Relaxed structures from a DFT study of CH2C(O)CHC(O)O adsorbed on Pt(111)

They can include metastable forms and reference structures, such as a clean host or a free molecule. Learned potentials proposed many of the starting structures, and made any amorphous part.

A slab (C4H3O3Pt76), relaxed in rev-vdW-DF2 with the first 38 atoms held:
86
Lattice="12.1874 0 0 -6.0937 10.5546 0 0 0 25" pbc="T T F"
Pt 0 0 6
Pt 4.811 0.555 6
Pt 9.622 1.111 6
Pt 2.245 1.667 6
Pt 7.056 2.222 6
Pt -0.321 2.777 6
Pt 4.49 3.333 6
Pt 9.301 3.889 6
Pt 1.924 4.444 6
Pt 6.735 5 6
Pt -0.641 5.555 6
Pt 4.169 6.111 6
Pt -3.207 6.666 6
Pt 1.604 7.222 6
Pt 6.414 7.777 6
Pt -0.962 8.333 6
Pt 3.849 8.888 6
Pt -3.528 9.444 6
Pt 1.283 9.999 6
Pt 3.207 0.37 8.283
Pt 8.018 0.926 8.283
Pt 0.641 1.481 8.283
Pt 5.452 2.037 8.283
Pt 10.263 2.592 8.283
Pt 2.886 3.148 8.283
Pt 7.697 3.703 8.283
Pt 0.321 4.259 8.283
Pt 5.132 4.814 8.283
Pt -2.245 5.37 8.283
Pt 2.566 5.925 8.283
Pt 7.377 6.481 8.283
Pt 0 7.036 8.283
Pt 4.811 7.592 8.283
Pt -2.566 8.147 8.283
Pt 2.245 8.703 8.283
Pt -5.132 9.258 8.283
Pt -0.321 9.814 8.283
Pt 4.49 10.369 8.283
Pt 1.611 0.184 10.528
Pt 6.422 0.738 10.526
Pt 11.22 1.296 10.529
Pt 8.658 2.402 10.527
Pt 1.279 2.955 10.53
Pt -1.291 4.074 10.53
Pt 0.958 5.736 10.522
Pt -1.608 6.851 10.524
Pt 0.64 8.521 10.529
Pt -1.92 9.632 10.525
Pt 3.866 1.873 10.572
Pt 6.089 3.525 10.581
Pt 3.534 4.626 10.557
Pt 8.321 5.179 10.565
Pt 5.781 6.287 10.58
Pt 3.214 7.398 10.552
Pt -4.184 7.96 10.561
Pt 5.449 9.064 10.569
Pt 2.903 10.159 10.579
Pt 0.012 0.051 12.805
Pt 4.824 0.537 12.835
Pt 9.63 1.144 12.84
Pt 2.231 1.665 12.831
Pt 7.083 2.185 12.813
Pt -0.325 2.789 12.834
Pt 9.335 3.88 12.834
Pt 1.871 4.436 12.804
Pt -0.647 5.559 12.832
Pt 4.117 6.103 12.825
Pt -3.147 6.666 12.83
Pt 1.55 7.224 12.802
Pt 6.51 7.82 12.841
Pt -0.964 8.338 12.833
Pt -3.486 9.476 12.828
Pt 1.251 10.007 12.843
Pt 4.465 3.276 12.912
Pt 6.817 4.978 12.926
Pt 3.786 8.957 12.896
O 6.101 7.742 14.928
O 4.548 3.748 15.004
C 5.167 4.89 15.022
C 6.625 4.906 15.037
C 4.325 6.103 14.961
C 4.832 7.505 14.989
O 3.953 8.448 14.985
H 7.049 3.958 15.385
H 7.097 5.805 15.437
H 3.321 5.963 15.374

A slab (C4H3O3Pt76), relaxed in rev-vdW-DF2 with the first 38 atoms held:
86
Lattice="12.1874 0 0 -6.0937 10.5546 0 0 0 25" pbc="T T F"
Pt 0 0 6
Pt 4.811 0.555 6
Pt 9.622 1.111 6
Pt 2.245 1.667 6
Pt 7.056 2.222 6
Pt -0.321 2.777 6
Pt 4.49 3.333 6
Pt 9.301 3.889 6
Pt 1.924 4.444 6
Pt 6.735 5 6
Pt -0.641 5.555 6
Pt 4.169 6.111 6
Pt -3.207 6.666 6
Pt 1.604 7.222 6
Pt 6.414 7.777 6
Pt -0.962 8.333 6
Pt 3.849 8.888 6
Pt -3.528 9.444 6
Pt 1.283 9.999 6
Pt 3.207 0.37 8.283
Pt 8.018 0.926 8.283
Pt 0.641 1.481 8.283
Pt 5.452 2.037 8.283
Pt 10.263 2.592 8.283
Pt 2.886 3.148 8.283
Pt 7.697 3.703 8.283
Pt 0.321 4.259 8.283
Pt 5.132 4.814 8.283
Pt -2.245 5.37 8.283
Pt 2.566 5.925 8.283
Pt 7.377 6.481 8.283
Pt 0 7.036 8.283
Pt 4.811 7.592 8.283
Pt -2.566 8.147 8.283
Pt 2.245 8.703 8.283
Pt -5.132 9.258 8.283
Pt -0.321 9.814 8.283
Pt 4.49 10.369 8.283
Pt 1.609 0.17 10.532
Pt 11.232 1.283 10.531
Pt 3.861 1.842 10.53
Pt 1.294 2.953 10.528
Pt 3.538 4.623 10.529
Pt 0.971 5.731 10.521
Pt 3.221 7.393 10.531
Pt 0.645 8.508 10.528
Pt 5.461 9.054 10.528
Pt -1.917 9.618 10.53
Pt 2.895 10.171 10.53
Pt 6.436 0.755 10.567
Pt 8.659 2.41 10.603
Pt 6.114 3.518 10.569
Pt -1.288 4.06 10.551
Pt 8.347 5.184 10.593
Pt 5.795 6.266 10.567
Pt -1.616 6.838 10.568
Pt -4.157 7.939 10.564
Pt 4.808 0.526 12.816
Pt 9.669 1.042 12.824
Pt 2.263 1.651 12.827
Pt -0.257 2.737 12.819
Pt 4.46 3.32 12.806
Pt 1.946 4.432 12.83
Pt -0.573 5.554 12.805
Pt 4.166 6.107 12.834
Pt 1.626 7.208 12.829
Pt 6.407 7.787 12.82
Pt -0.928 8.333 12.823
Pt 3.863 8.862 12.832
Pt -3.52 9.456 12.83
Pt 1.31 9.965 12.818
Pt -6.069 10.532 12.834
Pt 7.049 2.194 12.914
Pt 9.403 3.819 12.857
Pt 6.714 4.979 12.932
Pt -3.187 6.709 12.952
O 6.867 2.285 14.938
O 9.325 4.146 14.945
C 7.015 4.771 15.01
C 8.46 5.105 15.016
C -3.268 6.49 15.061
H -2.247 6.602 15.444
H 6.392 5.533 15.495
H -3.979 7.217 15.468
C 6.734 3.403 15.62
O 6.441 3.374 16.806

A slab (C4H3O3Pt76), relaxed in rev-vdW-DF2 with the first 38 atoms held:
86
Lattice="12.1874 0 0 -6.0937 10.5546 0 0 0 25" pbc="T T F"
Pt 0 0 6
Pt 4.811 0.555 6
Pt 9.622 1.111 6
Pt 2.245 1.667 6
Pt 7.056 2.222 6
Pt -0.321 2.777 6
Pt 4.49 3.333 6
Pt 9.301 3.889 6
Pt 1.924 4.444 6
Pt 6.735 5 6
Pt -0.641 5.555 6
Pt 4.169 6.111 6
Pt -3.207 6.666 6
Pt 1.604 7.222 6
Pt 6.414 7.777 6
Pt -0.962 8.333 6
Pt 3.849 8.888 6
Pt -3.528 9.444 6
Pt 1.283 9.999 6
Pt 3.207 0.37 8.283
Pt 8.018 0.926 8.283
Pt 0.641 1.481 8.283
Pt 5.452 2.037 8.283
Pt 10.263 2.592 8.283
Pt 2.886 3.148 8.283
Pt 7.697 3.703 8.283
Pt 0.321 4.259 8.283
Pt 5.132 4.814 8.283
Pt -2.245 5.37 8.283
Pt 2.566 5.925 8.283
Pt 7.377 6.481 8.283
Pt 0 7.036 8.283
Pt 4.811 7.592 8.283
Pt -2.566 8.147 8.283
Pt 2.245 8.703 8.283
Pt -5.132 9.258 8.283
Pt -0.321 9.814 8.283
Pt 4.49 10.369 8.283
Pt 11.235 1.282 10.527
Pt 8.668 2.399 10.52
Pt -1.271 4.064 10.527
Pt 8.347 5.175 10.53
Pt 5.779 6.29 10.533
Pt -1.592 6.844 10.523
Pt 3.214 7.396 10.533
Pt -4.157 7.96 10.525
Pt 0.647 8.504 10.532
Pt 5.466 9.067 10.534
Pt 2.892 10.175 10.53
Pt 1.626 0.202 10.565
Pt 6.403 0.734 10.565
Pt 3.856 1.861 10.593
Pt 1.3 2.953 10.563
Pt 6.083 3.516 10.554
Pt 3.527 4.61 10.611
Pt 0.988 5.711 10.57
Pt -1.911 9.641 10.567
Pt 9.64 1.099 12.827
Pt 7.128 2.22 12.798
Pt -0.348 2.76 12.806
Pt 9.323 3.887 12.83
Pt 6.787 5.018 12.819
Pt -0.648 5.55 12.816
Pt 4.202 6.15 12.826
Pt -3.186 6.66 12.827
Pt 1.624 7.23 12.827
Pt 6.436 7.776 12.832
Pt -0.936 8.287 12.827
Pt 3.872 8.884 12.832
Pt -3.534 9.404 12.819
Pt 1.331 9.978 12.823
Pt 6.092 10.537 12.828
Pt 4.851 0.488 12.882
Pt 2.216 1.658 12.918
Pt 4.577 3.373 12.942
Pt 1.927 4.44 12.921
O 4.657 0.862 14.947
C 2.509 1.928 14.989
C 3.996 1.979 15.007
O 1.731 4.283 14.95
C 4.714 3.24 15.064
H 5.762 3.144 15.364
H 2.146 1.004 15.461
H 4.194 4.102 15.492
C 1.834 3.141 15.608
O 1.472 3.067 16.773
